Compound & Symmetry & System & Method & Computed band-gap energy [eV] \\
\hline
Sn2InSbTe5 & Cmc21 & sheet, 2 layers & HSE06 & 1.19 \\